Computed values

According to HSE06, cubic MgO2 has a cell volume per atom of 9.4 A^3/atom. According to r²SCAN+SOC, a neutral Au vacancy (4-fold site) in LaAu2Ge2 in No. 129 (30-atom cell) has a N(E) within ~0.4 eV of EF of 0.371 states/eV per atom. At the r²SCAN+rVV10 level, I at the S position (4-fold site) in BaCo2S3 in No. 63 (1 in 12) (remark: doubtful: it includes the strain energy of another functional's geometry) shows a ΔE_sub of 1.53 eV. According to MACE-MPA-0 (machine-learned potential), HfZrTi4N6 in Cm has a polycrystalline transverse sound velocity of 4.258 km/s and a Debye temperature from elastic constants of 644.8 K. According to r2SCAN, the (100) surface of CoPd2 in No. 12 (14.5 Å film) has an average nearest-neighbor distance of 2.523 Å, a separation of the film's two opposite outermost atomic planes of 13.96 Å and a smallest interatomic separation of 2.453 Å. At the PBEsol level, the (110) surface of Ti3Se4 in No. 12 (10.0 Å film) shows a work function φ of 4.55 eV. At the r2SCAN level, In substituting for B in RbBC4N4 in I41/a (1 in 4) shows a calculated max. energy gap near EF of 6.587 eV and a calculated energy gap between occupied and unoccupied states of 6.587 eV. According to r²SCAN+rVV10, the (101) surface of IrNiSn4 in P4/mmm (14.5 Å film) has a surface energy σ of 0.94 J/m2. According to EV93, the (11-20) surface of CdInPSe in No. 160 (4.2 Å film) has a conduction band minimum below the vacuum level of 3.20 eV. At the LDA level, W at the Ta position in Ba2TiTaO6 in No. 225 (1 in 4) (remark: doubtful: it includes the strain energy of another functional's geometry) shows a ΔE_sub of 2.53 eV. According to PBEsol+DMFT, a (101) slab of BaCo2Si2 (about 11 Å thick (on the ordered crystal's own axes), with Pb for the outermost Si) has a calculated band gap of 0.00 eV. At the r²SCAN+rVV10 level, Na at the Pb position (site 3 of 7) in Pb7SSe4Te2 in No. 42 (1 in 14) shows a calculated max. energy gap near EF of 0.482 eV and a calculated energy gap between occupied and unoccupied states of 0.000 eV. At the vdW-DF-C09 level, Ta2Pd9Au in No. 123 shows a N(E) within ~0.4 eV of EF of 0.305 states/eV per atom. At the MACE-MPA-0 (machine-learned potential) level, V4Co3Os in No. 229 shows a heat of formation of -0.11 eV/atom. According to r2SCAN, Pb at the Bi position in Cs2InBiI6 in No. 148 (1 in 4) (remark: doubtful) has a ΔE_sub of -0.59 eV. According to PBEsol, the (010) surface of Sc2NiAs in No. 38 (7.3 Å film) has a N(E) within ~0.2 eV of EF of 0.800 states/eV per atom.